Simulation summary

1. In2CdPt (Cmcm): r²SCAN total magnetic moment per atom 0.0 μB per atom
2. Sn2InI5 (I4/mcm): HSEsol total magnetic moment per atom 0.0 μB per atom
3. MoAl2InO6 (P-3m1): r²SCAN total magnetic moment per atom 0.0 μB per atom
4. MoGdO3 (Pnma): r2SCAN+U (remark: the magnetic order is undecided) total magnetic moment per atom 0.0 μB per atom
5. Cu5Si2 (C2/m): r²SCAN total magnetic moment per atom 0.0 μB per atom
6. CoMnGe2 (P21/m): r²SCAN (remark: the magnetic order is undecided) total magnetic moment per atom 1.0 μB per atom
7. BiYS3 (Pnma): r²SCAN total magnetic moment per atom 0.0 μB per atom
8. V2ZrS5 (P4/mmm): r2SCAN+rVV10 total magnetic moment per atom 0.0 μB per atom
9. Pu5AgHg2 (I4/mmm): r²SCAN total magnetic moment per atom 3.8 μB per atom
10. TcRe2O6 (P-31m): r²SCAN total magnetic moment per atom 0.0 μB per atom
11. CdBr2Cl3 (P1): r2SCAN+rVV10 total magnetic moment per atom 0.0 μB per atom
12. Fe2PbO4 (P21): HSE total magnetic moment per atom 0.0 μB per atom
13. Cu9Ge (P-1): r²SCAN total magnetic moment per atom 0.0 μB per atom
14. Al3CuTi2 (P63/mmc): r²SCAN total magnetic moment per atom 0.3 μB per atom
15. MoHfO5 (P-1): r2SCAN+rVV10 total magnetic moment per atom 0.0 μB per atom
16. MoCsO3F (P-421m): GGA-PBEsol total magnetic moment per atom 0.0 μB per atom